Simulation summary

* LuSiO (R-3m): DFT-LDA hole effective mass (harmonic mean over directions) 0.558 mₑ, median optical excitation energy 3.598 eV
* Sc3CP (Cmcm, no. 63): r2SCAN meta-GGA atomic volume 17 Å^3/atom
* IrCu4Ag (P3m1), +3% uniaxial strain along [11-20], other dimensions held: BEEF-vdW strain-induced change in total energy 7.115 meV per atom, stress along the uniaxial loading direction (positive for tension) 5.588 GPa
* LaSi2 (I4_1/amd, no. 141), in the YSi2 lattice: DFT (PBEsol) near-Fermi-level density of states (DOS, window half-width ≈ 0.2 eV) 0.442 states/eV per atom
* ZnHg5S2Te4 (P3m1, no. 156): PET-OMat-S (machine-learned potential) elastic stiffness coefficient c44 12.70 GPa, Voigt-Reuss-Hill Poisson ratio ν_VRH 0.329, v_L (polycrystal) 2.839 km/s, polycrystalline shear wave velocity 1.434 km/s, elastic Debye temperature θ_D 150.3 K
* Pb2STe (P4/mmm, no. 123): DFT-LDA atomic volume 29 Å^3/atom
* TiNb2Pt4Al (R-3m): HSE06 hybrid DFT atomic volume 16 Å^3/atom
* La2Co4MgZn (Amm2, no. 38): HSE06 hybrid DFT net magnetization 0.8 μB per atom
* MnPt14Sn (P4/mmm, no. 123): MACE-MPA-0 (machine-learned potential) formation energy -0.2 eV atom⁻¹
* Zr4IrPdP2 (Pm, no. 6): OFR2 near-Fermi-level density of states (DOS, window half-width ≈ 0.2 eV) 0.608 states/eV per atom
* SrZrPI (R3m, no. 160): RPA@r2SCAN formation energy -1.2 eV atom⁻¹
* AuTlBr4 (C2/m): HSE06 hybrid DFT computed lowest direct band-gap energy E_dir 1.671 eV
* BaPd5 (P6/mmm): DFT (PBEsol) atomic volume 19 Å^3/atom
* Co2PdPtMn8 (C2/m, no. 12): MACE-MPA-0 (machine-learned potential) bulk modulus B_0 76 GPa
* CsKH2Br4 (I422, no. 97): r2SCAN meta-GGA atomic volume 32 Å^3/atom
* In5Sb3S (P63/mcm): PET-OMAD-S (machine-learned potential) formation energy 0.0 eV atom⁻¹
* Ge2SeTe (Pmn2_1, no. 31): rev-vdW-DF2 (remark: doubtful: the gap is so narrow that the bands may be inverted) CBM effective mass 0.23 mₑ
* OsO3 (P6/mmm, no. 191): r2SCAN+SOC atomic volume 10 Å^3/atom
* As2S5 (C2/m, no. 12): TM CBM effective mass 0.33 mₑ
* Tl3ClBr2 (P-3m1, no. 164): DFT-LDA bulk modulus B_0 28 GPa
* Cd5Ir6Al (Immm, no. 71): N12 atomic volume 16 Å^3/atom
* CaRhFeAsP (Imm2, no. 44): r2SCAN meta-GGA atomic volume 17 Å^3/atom
* BeZn2Se2Te (P3m1, no. 156): DFT (PBEsol) hole effective mass (harmonic mean over directions) 0.272 mₑ, Voigt–Reuss–Hill shear modulus 32.45 GPa, Hill-averaged Young's modulus 83.21 GPa, elastic stiffness coefficient c11 112.9 GPa, elastic stiffness coefficient c12 41.24 GPa
* Ga2Te2ClBr (P-1, no. 2), P-1 ordered phase, 50% dissimilar pairs: PET-OMat-S (machine-learned potential) (remark: doubtful: it includes the strain energy of another functional's geometry) relative energy vs. Cm ordering -0.171 meV per atom
* YAlCl6 (C2, no. 5), under biaxial strain of -1% in the (001) plane: rev-vdW-DF2 atomic volume 25 Å^3/atom
* YCu3B2 (P6/mmm, no. 191): r2SCAN meta-GGA near-Fermi-level density of states (DOS, window half-width ≈ 0.2 eV) 0.463 states/eV per atom, Voigt–Reuss–Hill shear modulus 77.62 GPa, Hill-averaged Young's modulus 200.2 GPa, elastic stiffness coefficient c11 260.9 GPa, elastic stiffness coefficient c12 86.17 GPa, elastic stiffness coefficient c13 133.7 GPa
* C18H8N4Te2 (C2/m): r2SCAN+D3(BJ) near-Fermi-level density of states (DOS, window half-width ≈ 0.4 eV) 0.129 states/eV per atom
* CaPbSn2Te4 (Imma, no. 74), Imma ordered phase, 62% dissimilar pairs: PET-OMAD-S (machine-learned potential) Voigt–Reuss–Hill shear modulus 21.69 GPa, Hill-averaged Young's modulus 55.39 GPa, max. Γ phonon freq. (computed cell) 168.3 cm⁻¹, relative energy vs. P2/m ordering 1.127 meV per atom, Voigt-Reuss-Hill Poisson ratio ν_VRH 0.277, v_L (polycrystal) 3.307 km/s
* Co2NiGe3 (P4/mmm, no. 123): DFT-LDA near-Fermi-level density of states (DOS, window half-width ≈ 0.2 eV) 0.797 states/eV per atom, spin polarisation in the vicinity of the Fermi level -33.56 %, maximum local spin moment 0.429 μ_B
* C23H11F5Se2S2 (P-1, no. 2): r2SCAN+D3(BJ) atomic volume 12 Å^3/atom
* ZrP2O6F2 (P-3m1, no. 164): HSE06+D3 computed lowest direct band-gap energy E_dir 6.094 eV
* C4H8N2O2Se (P-1, no. 2), under biaxial strain of -1% in the (010) plane: r2SCAN+D3(BJ) computed lowest direct band-gap energy E_dir 2.702 eV